Computed values

With HSE06@PBE, we obtain for the (110) surface of MgGeP2 (I-42d) (4.1 Å film) an IP of 6.08 eV. With PBE, we obtain for beta-trisilicon tetranitride(0001) surface (slab thickness = 7.3 Å) an IP of 5.88 eV. With PBE+D3(BJ), we obtain for a S dopant on a Te site in SbScSe2Te (R3m) (1 of 7 replaced) a lattice parameter a of 3.968 angstrom, a lattice constant c of 28.58 angstrom, an average distance from the impurity site to the 3 nearest atoms of 2.493 angstrom and a change in cell volume per atom of -0.913 %. With LDA, we obtain for a neutral missing Sn atom in SrAg2Sn2 (I4/mmm) (25 atoms per supercell) an average outward movement of the atoms coordinating the defect site of -0.636 angstrom and a maximum host-atom displacement Δr_max of 1.276 angstrom. Calculations on a neutral Zn vacancy (site 3 of 3) in CdZnO2 (P3m1) (36-atom cell) with PBE (remark: doubtful: the moment doesn't fit the electron count, so bands are partly filled on this k-mesh) yield a net spin magnetic moment per cell of 1.244 μ_B and a maximum site-projected spin moment of 0.187 μ_B. With PBE, we obtain for CoCuSi2 (Pmn2_1) a volume per atom of 12.6 Å3/atom. Calculations on Au substituting for Cd in MgCdZnO3 (P21/m) (1 in 4) with PET-OMat-S (machine-learned potential) yield a substitutional energy of 3.07 eV. With PBEsol+D3, we obtain for a Pb dopant on an As site in SrIn2As2 (P6_3/mmc) (1 of 12 replaced) a theoretical HOMO-LUMO gap of 0.000 eV. Calculations on TiVC2(11-20) surface (R-3m) (slab thickness = 6.0 Å) with PBE yield a specific surface energy of 3.22 J/m2. With PBE+D3(BJ), we obtain for an atomically thin sheet of In2SeS (P3m1) (1 layer thick) (remark: doubtful) an IP of 6.31 eV. Calculations on neutral interstitial Te in ZrSiTe (zirconium silicon telluride) (P4/nmm) (24-atom simulation cell, with respect to the elemental phases) with PBEsol yield an E_f of 4.32 eV. With r2SCAN, we obtain for Pb9Cd3Se4S2Te6 (C2/m) (remark: doubtful) an electron effective mass of 0.20 m₀. Calculations on a Nb dopant on a Hf site in HfMoCO (P3m1) (dopant: Nb, 25%) with AM05 yield a mean density of states in a window of roughly ±0.4 eV centred on E_F of 0.402 states/eV per atom. Calculations on a neutral Be-on-Ga antisite in Be3Ga (P-6m2) (48-atom cell, Be-rich) with PBE (remark: doubtful: it includes the strain energy of another functional's geometry) yield an E_f of 0.54 eV. Calculations on Ga3AsP2 (P4mm) with r2SCAN (remark: doubtful: it includes the strain energy of another functional's geometry) yield a formation energy of -0.03 eV per atom. Calculations on an atomically thin sheet of Sn3H (Cl substituted for the outermost H atoms) with PBE yield an avg. NN distance r_NN of 2.612 angstrom, a thickness d from the bottommost to the topmost atom of 13.26 angstrom and a distance from a substituent to the closest unsubstituted atom of the slab of 2.360 angstrom.